| formula | symmetry | case | method | remark | result |
|---|---|---|---|---|---|
| monoclinic ZrO₂ | No. 14 | Mg(Zr) defect | PBE0 | the host may rearrange around Mg_Zr(+2); the host may rearrange around Mg_Zr(+1) | (+/2+) level relative to the valence band maximum 0.61 eV |
| argutite (GeO₂) | - | (V(Ge)–Si(Ge)) defect complex | PBE0 | the host may rearrange around Si_Ge–v_Ge(0); Si_Ge–v_Ge can rearrange into a lower defect | (2-/0) level relative to the valence band maximum 2.00 eV |